Ga4In3P5As2 in R3m, no. 160, -1.5% biaxial strain in the (0001) plane by DFT-PBEsol -> energy relative to the unstrained cell 5.217 meV/atom, mean in-plane stress, positive in tension -2.378 GPa
Ge2Si3 in Imma, +2% biaxial strain in the (010) plane, other dimensions held by Tersoff (force field) -> energy relative to the unstrained cell 10.92 meV/atom, mean in-plane stress, positive in tension 3.986 GPa
BaMg2Si2O7 in C2/c, no. 15, +4.5% biaxial strain in the (001) plane by rigid-ion Morse (force field) -> energy relative to the unstrained cell 12.66 meV/atom, mean in-plane stress, positive in tension 2.611 GPa
In3S4 in Fd-3m, +1% uniaxial strain along [001] by PET-MAD-S 1.6 (machine-learned potential) -> energy relative to the unstrained cell 0.248 meV/atom, uniaxial stress, positive in tension 0.334 GPa
kesterite Cu2ZnGeTe4, +1% uniaxial strain along [001] by vdW-DF -> energy relative to the unstrained cell 0.305 meV/atom, uniaxial stress, positive in tension 0.316 GPa
AlTeS in P2_1/c, no. 14, +4.5% shear strain between [010] and [001] by PET-OMat-S (machine-learned potential) -> energy relative to the unstrained cell 10.14 meV/atom, shear stress 2.993 GPa
CaInAlSe4 (calcium indium aluminum selenide) in I-4, no. 82, +2% biaxial strain in the (100) plane, other dimensions held by SevenNet-l3i5+D3(BJ) (machine-learned potential) -> energy relative to the unstrained cell 3.995 meV/atom, mean in-plane stress, positive in tension 1.081 GPa
Cs3RhF6 (cesium rhodium fluoride) in C2/m, no. 12, -1% uniaxial strain along [010] by DFT-PBEsol -> energy relative to the unstrained cell 0.185 meV/atom, uniaxial stress, positive in tension -0.224 GPa
scheelite lutetium niobate, +1.6% biaxial strain in the (001) plane by DFT-PBEsol -> energy relative to the unstrained cell 6.131 meV/atom, mean in-plane stress, positive in tension 5.374 GPa
BaCd2P2 in P-3m1, +3% biaxial strain in the (11-20) plane, other dimensions held by PET-OMAD-S (machine-learned potential) -> energy relative to the unstrained cell 16.76 meV/atom, mean in-plane stress, positive in tension 3.377 GPa
ordered GeTe0.5Se0.5 in P4/mmm, no. 123, +1% uniaxial strain along [110], other dimensions held by rev-vdW-DF2 -> energy relative to the unstrained cell 1.146 meV/atom, uniaxial stress, positive in tension 1.543 GPa
Mg-In compound MgIn2 in I4/mmm, no. 139, +4.5% uniaxial strain along [110] by MACE-MPA-0 (machine-learned potential) -> energy relative to the unstrained cell 3.032 meV/atom, uniaxial stress, positive in tension 0.833 GPa
RuIn3 in P42/mnm, +3% biaxial strain in the (110) plane, other dimensions held by DFT-PBEsol (remark: doubtful: two programs disagree under PBEsol) -> energy relative to the unstrained cell 24.86 meV/atom
InWN3 (indium tungsten nitride) in Pmc2_1, no. 26, +1% biaxial strain in the (001) plane by PET-OMAD-S (machine-learned potential) -> energy relative to the unstrained cell 1.990 meV/atom, mean in-plane stress, positive in tension 2.510 GPa
Al4CO4 in Cmc21, +4.5% shear strain between [010] and [100] by PET-OMat-S+D3(BJ) (machine-learned potential) -> energy relative to the unstrained cell 4.857 meV/atom, shear stress 2.753 GPa
PbGeSeO6 in P312, no. 149, +1.5% uniaxial strain along [0001] by DFT-PBEsol -> energy relative to the unstrained cell 1.077 meV/atom, uniaxial stress, positive in tension 1.802 GPa
neon in Im-3m, no. 229, +2% biaxial strain in the (001) plane by rVV10 -> energy relative to the unstrained cell -0.070 meV/atom, mean in-plane stress, positive in tension 0.003 GPa
FeSi in Pm-3m, +1% biaxial strain in the (111) plane by r²SCAN+rVV10 -> energy relative to the unstrained cell 2.561 meV/atom, mean in-plane stress, positive in tension 4.074 GPa
indium beta-alumina (InAl11O17), -1% biaxial strain in the (10-10) plane by DFT (r2SCAN) -> energy relative to the unstrained cell 2.270 meV/atom, mean in-plane stress, positive in tension -3.445 GPa
Ba3HfMn2O9 (barium hafnium manganese oxide) in P-3m1, no. 164, +3% shear strain between [0001] and [11-20] by PET-OMat-S (machine-learned potential) -> energy relative to the unstrained cell 3.369 meV/atom, shear stress 2.694 GPa
Ba2Pt4GeSb3 in P-4m2, no. 115, +2.4% biaxial strain in the (110) plane by DFT (r2SCAN) -> energy relative to the unstrained cell 9.273 meV/atom, mean in-plane stress, positive in tension 2.533 GPa
B2PAs in P3m1, no. 156, +1.2% biaxial strain in the (0001) plane by PET-OMat-S (machine-learned potential) -> energy relative to the unstrained cell 4.350 meV/atom, mean in-plane stress, positive in tension 4.409 GPa
AuCuBr6 (gold copper bromide) in R-3, no. 148, -1% biaxial strain in the (0001) plane by DFT (r2SCAN) -> energy relative to the unstrained cell 0.490 meV/atom, mean in-plane stress, positive in tension -0.276 GPa
orthorhombic tridymite (silicon dioxide) in C222_1, no. 20, +2.4% biaxial strain in the (010) plane by DFT-PBEsol -> energy relative to the unstrained cell 1.453 meV/atom, mean in-plane stress, positive in tension 0.794 GPa
Sn3P4 (tin phosphide) in P-43m, no. 215, +1.6% biaxial strain in the (111) plane, other dimensions held by PET-OMAD-S+D3(BJ) (machine-learned potential) -> energy relative to the unstrained cell 4.087 meV/atom, mean in-plane stress, positive in tension 1.713 GPa
LaY3Ag4O4 (lanthanum yttrium silver oxide) in I4mm, no. 107, -2% biaxial strain in the (100) plane by MACE-MPA-0 (machine-learned potential) -> energy relative to the unstrained cell 7.753 meV/atom, mean in-plane stress, positive in tension -3.349 GPa
rock-salt zinc(II) oxide in Fm-3m, no. 225, -1.5% uniaxial strain along [001] by LDA+U -> energy relative to the unstrained cell 1.254 meV/atom, uniaxial stress, positive in tension -2.939 GPa
nevskite (BiSe) in P-3m1, -0.75% uniaxial strain along [1-100] by vdW-DF3-opt1 -> energy relative to the unstrained cell 0.180 meV/atom, uniaxial stress, positive in tension -0.325 GPa
AlAu3O6 in C2/m, +1% uniaxial strain along [010] by DFT-PBEsol -> energy relative to the unstrained cell 0.737 meV/atom, uniaxial stress, positive in tension 2.001 GPa
gallium in R-3m, no. 166, -2.25% biaxial strain in the (0001) plane, other dimensions held by DFT-PBEsol (remark: doubtful) -> energy relative to the unstrained cell 9.456 meV/atom
Y6Ru4ZnCd in P4/mmm, -1.5% uniaxial strain along [001] by DFT (r2SCAN) (remark: doubtful) -> energy relative to the unstrained cell 1.152 meV/atom
ordered Hf0.5Ti0.5SnS4 in C2/m, no. 12, +3.6% biaxial strain in the (001) plane by PET-MAD-S 1.6 (machine-learned potential) -> energy relative to the unstrained cell 18.59 meV/atom, mean in-plane stress, positive in tension 3.435 GPa